Calculated properties

- Ca2IrInO6 [C2/m]: DFT-PBEsol ⟨d_NN⟩ (Ca site, 5-fold coordination) 2.356 angstrom